Simulation summary

- non-crystalline SiO2 with 4.1 surface OH groups per square nanometer, octylphosphonic acid adsorbed, in-plane cell area 2.90 nm²: transition-state theory on ωB97M-V//r2SCAN+rVV10 (remark: not checked against measurements; one patch of a glass that a learned potential made; the slab has a lower form) activation energy for molecular desorption from the Arrhenius equation at 250 °C 1.70 eV, log10 of the rate coefficient for molecular desorption in s⁻¹ at 150 °C 1.0, log10 of the rate coefficient for molecular desorption in s⁻¹ at 250 °C 4.9, log10 of the rate coefficient for molecular desorption in s⁻¹ at 350 °C 7.5, log10 of the rate coefficient for molecular desorption in s⁻¹ at 450 °C 9.4